Simulation summary

crystal, space group, method, pressure coefficient dω/dp of the highest optical phonon [cm-1/GPa], Grüneisen parameter γi of the highest-wavenumber mode, smallest Gruneisen parameter of phonon modes at 50 cm-1 and above, modulus of volume elasticity [GPa]
Cu2GaBS4, I-4, r²SCAN, 8.1, 1.37, 0.5, 101